Computed values

HSE06 ΔSCF on r²SCAN+rVV10 geometries predicts that a Br atom (in AlBr; bonded to Al) of the adsorbed product of the step O-H* + O-AlBr2* → (O)2AlBr* + HBr (earlier: AlBr3 monomer binds at O-H and loses Br as HBr) on amorphous SiO2 with 4.1 OH per nm² (coverage 0.69 per nm²) (remark: its lab check passed, but had no case like this; one small patch, and a learned potential made the glass; the surface is metastable, as it has a lower form; the product may have lower forms) has an EB(Br 3d5/2) (adsorbate-free surface E_vac = 0, calibrated to one experimental line) of 75.14 eV.